Within r²SCAN+rVV10, BiAsSeTe2 (R-3m) (same cell size and shape as BiSbSeTe2) is found to have an average distance from each atom to its closest neighbor of 2.955 Å and an average distance from the As site to its 6 nearest neighbors of 2.905 Å. In2Ga (C2/m) (same cell size and shape as In2Sn) was studied in DFT (PBEsol), where its average distance from each atom to its closest neighbor equals 3.166 Å and its average distance from the Ga site to its 12 nearest neighbors equals 3.290 Å. NbAsP (C2/m) (applied [001]–[010] shear of +2.4%) was studied in r2SCAN meta-GGA, where its average distance from each atom to its closest neighbor equals 2.540 Å, its shortest center-to-vertex distance in the As coordination polyhedron equals 2.400 Å and its longest center-to-vertex distance in the As coordination polyhedron equals 2.791 Å. Within r2SCAN meta-GGA, GaAl2BP4 (R3m) (same cell size and shape as GaAl2BAs4) is found to have an average distance from each atom to its closest neighbor of 2.293 Å and a mean radius of the first coordination shell around the phosphorus site of 2.371 Å.